Simulation summary

## reaction 1/2 [Cu(Me-amd)]2(g) + 1/4 O2(g) → Cu(s) + 2/3 HMe-amd(g) + 1/3 CH3NC(CH3)NCO(g) + 1/6 H2O(g), HMe-amd: N,N'-dimethylacetamidine, Me-amd: N,N'-dimethylacetamidinate
CCSD(T) with measured sublimation enthalpies results
ΔH_298K for the reaction: -0.83 eV

## amorphous HfO2 surface with OH at an areal density of 6.7 nm⁻², surface O atom (bonded to H and 3 Hf; 1.6 Å below the adsorbate-free surface's top heavy atom) beside the adsorbed product of the step O-H* + Ta(NMe2)5 → O-Ta(NMe2)4* + HNMe2, coverage 0.84 × 10¹⁴ cm⁻²
PBEsol ΔSCF on r2SCAN+rVV10 geometries results
remark: its lab check passed, but had no case like this; one small patch, and a learned potential made the glass; the product may have lower forms
O 1s core ionization energy (relative to the vacuum level of the surface with no adsorbate, calibrated using one experimental peak): 536.89 eV
O 1s core-level shift with respect to the substrate line: 2.38 eV

## hexagonal La2O3 in P-3m1, nickel substituting for lanthanum (NiLa), net magnetization 5 μB (q = +2), 4 μB (q = +1)
DFT-HSE06 results
remark: the same atoms are lower as another defect; the spin is unsure; the host itself traps this carrier about as well
(+/2+) defect level above the top of the valence band: 0.65 eV
(+/2+) defect level below the bottom of the conduction band: 4.59 eV

## porous OSG (SiCOH) with CH3/Si = 2/3 (Si27C18O45H54 cell), one NO molecule, single-cell bottleneck, center-to-nearest-atom distance 2.6 Å in the pristine glass, closest approach 2.72 Å between N and H
PBE0-D3(BJ) on r2SCAN+rVV10 geometries results
remark: not checked against measurements; the glass is a bond-switching model; the search can miss sites where the gas takes an electron or reacts; the top is approximate, as no saddle converged
permeation activation energy E_P (maximum along the most favorable pathway through the glass, measured from the free gas): -0.13 eV
percolation barrier for diffusion through the glass, measured from the deepest site: 0.07 eV

## OsSi in Pm-3m, free-standing 1.52 nm diameter [100] nanowire, periodic Os21Si21 cell of 42 atoms, current parallel to the wire, at 300 K
RPBE on rescaled r2SCAN geometries results
remark: not checked against measurements
conductance in the ballistic limit: 14.6 G₀
ballistic Landauer conductance per cross-sectional area G/A: 0.610 ×10¹⁵ S/m²
specific ballistic conductance (G/A) divided by its bulk value: 1.34
bulk-normalized conductivity (CRTA, same τ as bulk): 0.579

## (2×1)-reconstructed Si(100) surface with each dimer atom capped by one F, surface F atom (bonded to Si, and to Zr of the adsorbate; level with the adsorbate-free surface's top heavy atom; one of 2 alike) beside intact adsorbed ZrCl4, coverage 0.85 × 10¹⁴ cm⁻²
HSE06 ΔSCF on r2SCAN+rVV10 geometries results
remark: its lab check passed, but had no case like this; at best metastable, as a reacted form is lower
F 1s core ionization energy (relative to the vacuum level of the surface with no adsorbate, calibrated using one experimental peak): 692.01 eV

## N replacing O near the interface of SiO2 on the polar Al0.25Ga0.75N surfaces, 5.5 Å into amorphous SiO2 from interface 2 (N face, (000-1), of Al0.25Ga0.75N), site bonded to 2 Si
TASK results
remark: one site in one model; the same calculation in HSE06 missed its lab check
trap energy E_T − E_V for the +1/0 transition, with respect to the Al0.25Ga0.75N valence band: 1.64 eV

## α-cristobalite SiO2(101) with 4.9 NH2 per nm², etch step (*O)3Si(NH2) + HCl(g) → (*O)3SiCl + NH3(g) (HCl replacing NH2), simulation box with 1.63 nm² in-plane area
transition-state theory on HSE06-D3(BJ)//r2SCAN+rVV10 results
remark: r2SCAN+rVV10 missed its lab check on barriers; a higher saddle may lie on the way; a lower path may exist; the saddle covers only a later part of the step; the surface is metastable, as it has a lower form
decadic logarithm of the barrier-crossing frequency per vacant site in s⁻¹ from the gas at 1 Torr and 250 °C: -3.2
decadic logarithm of the barrier-crossing frequency per vacant site in s⁻¹ from the gas at 1 Torr and 600 °C: -0.8

## monoclinic ZrO2, carbon substituting for oxygen next to germanium substituting for zirconium (CO–GeZr), charge -1, spin 1/2, on the O site with 4 Zr at a mean 2.21 Å, about C1 symmetry, nucleus: Zr with 6 O at 2.07 to 2.29 Å and 1 C at 2.50 Å, 2.5 Å from the atom with the most spin
DFT-HSE06 results
remark: this charge is never the stable one; the isotropic part is numerically unsure by about 3 MHz; the isotropic part lacks core polarization
⁹¹Zr isotropic hyperfine coupling constant: -9.19 MHz

## CH3O/Ti5Si3(0001), Si/Ti-terminated surface, slab area 1.44 × 10⁻¹⁴ cm² per cell
r2SCAN+rVV10//rev-vdW-DF2 results
remark: not checked against measurements; the surface itself rearranges; run without spin, with rev-vdW-DF2's change with spin added; the program warned about an electronic state
integral formation energy per adsorbate at 9.7 nm⁻² coverage, vs. CH4(g), H2O(g) and H2(g): -0.03 eV

## ordinary Si-O bond near the interface of HfO2 with Si(001), 0.4 Å into the Si from interface 1, the upper (001) face of Si against HfO2, total charge 0, reaction: among the atoms of Si-O + HF, a step that breaks Si-O, Hf-O, O-Hf, O-H, Hf-F, Hf-O, O-Hf, Hf-O and Hf-F and forms Si-F, O-H, O-Hf, O-Hf, Hf-O, Hf-O and O-Hf
RPBE results
remark: one path at one site in one model; may include a change elsewhere in the stack; not checked against measurements
reaction energy, ΔE: 1.94 eV

## reaction N2H4* → 2 NH2* on Ru(10-15) precovered with 1.8 PhEt per nm², 1.69 nm² cell, PhEt: ethylbenzene
optB88-vdW//rev-vdW-DF2 results
remark: the same calculation in rev-vdW-DF2 missed its lab check on clean surfaces' barriers
activation energy (E_a) relative to the adsorbed reactant state: 0.31 eV
reverse activation barrier from the separately adsorbed products: 2.96 eV